r2SCAN run on amorphous oxide with a metal composition of In:Ga:Zn = 1:3:6, O atom (bonded to 1 In, 1 Ga and 2 Zn; 2.69 Å from the defect) at an O vacancy holding two H (charge +2; as one H on metal and a hydroxyl; the missing O was bonded to 1 In, 1 Ga and 2 Zn; nearest metals Ga at 1.9 Å, Zn at 2.0 Å, Zn at 2.2 Å, In at 3.1 Å and Ga at 3.5 Å) (remark: such values missed their lab check; a learned potential made the glass) finished: quadrupole coupling C_Q of ¹⁷O = -3.01 MHz, field-gradient asymmetry η = 0.65
HSE06 on r2SCAN geometries run on InGaZnO4 with an amorphous structure, O atom (bonded to 2 In and 1 Ga at 1.82 to 2.16 Å), no defects, quench #2 (remark: such values missed their lab check; a learned potential made the glass) finished: quadrupole coupling C_Q of ¹⁷O = 3.99 MHz
LAK on r2SCAN geometries run on amorphous ternary oxide containing indium and gallium in a mole ratio of 3 to 1, O atom (bonded to 3 In; 3.00 Å from the defect) at an O vacancy holding one H (charge -1; as H on metal; the missing O was bonded to 2 In and 1 Ga; nearest metals In at 2.0 Å, In at 2.0 Å, In at 3.4 Å, In at 3.4 Å and In at 3.5 Å) (remark: such values missed their lab check; a learned potential made the glass; metals trap two of the electrons, and in HSE06 such forms are almost never as stable as charge +1) finished: quadrupole coupling C_Q of ¹⁷O = 3.69 MHz
LAK on r2SCAN geometries run on amorphous oxide with a metal composition of In:Ga:Zn = 3:1:2, O atom (bonded to 2 In and 1 Ga; 3.89 Å from the defect) at interstitial H (charge -1; as H on metal; nearest metals Zn at 1.8 Å, In at 1.9 Å, Zn at 2.5 Å, In at 2.7 Å and Ga at 3.3 Å) (remark: such values missed their lab check; a learned potential made the glass; usually not the lowest form at this charge; includes a lasting rearrangement of the glass) finished: quadrupole coupling C_Q of ¹⁷O = -4.56 MHz
LAK on r2SCAN geometries run on amorphous oxide with a metal composition of In:Ga:Zn = 4:2:3, O atom (bonded to 3 In; 3.57 Å from the defect) at an O vacancy holding one H (charge -1; as H on metal; the missing O was bonded to 3 In and 1 Zn; nearest metals In at 1.9 Å, In at 2.2 Å, In at 2.2 Å, In at 2.4 Å and Zn at 2.9 Å) (remark: such values missed their lab check; a learned potential made the glass; it may ionize in a larger cell; metals trap two of the electrons, and in HSE06 such forms are almost never as stable as charge +1) finished: quadrupole coupling C_Q of ¹⁷O = 3.02 MHz
LAK on r2SCAN geometries run on amorphous oxide with a metal composition of In:Ga:Zn = 5:1:6, O atom (bonded to 1 In, 1 Ga and 2 Zn at 1.88 to 2.29 Å), no defects, quench #3 (remark: such values missed their lab check; a learned potential made the glass) finished: quadrupole coupling C_Q of ¹⁷O = -1.93 MHz
r2SCAN run on amorphous Ga2O3, O atom (bonded to 3 Ga; 2.93 Å from the defect) at an O vacancy (charge +2; the missing O was bonded to 3 Ga; nearest metals Ga at 2.0 Å, Ga at 2.1 Å, Ga at 2.7 Å, Ga at 3.0 Å and Ga at 3.0 Å) (remark: such values missed their lab check; a learned potential made the glass) finished: quadrupole coupling C_Q of ¹⁷O = 5.57 MHz, field-gradient asymmetry η = 0.73
HSE06 on r2SCAN geometries run on amorphous oxide with a metal composition of In:Ga:Zn = 3:2:1, O atom (bonded to 3 In and 1 Ga; 3.30 Å from the defect) at an O vacancy (charge 0; the missing O was bonded to 2 In and 2 Ga; nearest metals In at 1.9 Å, Ga at 2.2 Å, In at 2.3 Å, Ga at 2.4 Å and In at 2.9 Å) (remark: such values missed their lab check; a learned potential made the glass) finished: quadrupole coupling C_Q of ¹⁷O = 2.14 MHz
LAK on r2SCAN geometries run on amorphous oxide with a metal composition of In:Ga:Zn = 1:3:2, O atom (bonded to 4 Zn; 2.43 Å from the defect) at an O vacancy (charge 0; the missing O was bonded to 1 In, 1 Ga and 2 Zn; nearest metals Ga at 1.5 Å, Zn at 1.5 Å, Zn at 2.3 Å, In at 2.7 Å and Ga at 3.4 Å) (remark: such values missed their lab check; a learned potential made the glass) finished: quadrupole coupling C_Q of ¹⁷O = 2.65 MHz